Computed values

Nb4N5 [I4/m], -0.75% uniaxial strain along [100]
functional: HSEsol
computed band-gap energy: 0.00 eV

Sr<sub>2</sub>MgSb<sub>2</sub> [Cmc2<sub>1</sub>, orthorhombic], -0.8% uniaxial strain along [001]
functional: AM05
computed band-gap energy: 0.75 eV

Pd<sub>2</sub>CuZn [C2/m, monoclinic]
functional: AM05
computed band-gap energy: 0.00 eV

LaSeO<sub>3</sub>F [P-1, triclinic]
functional: evGW0@r2SCAN
computed band-gap energy: 7.46 eV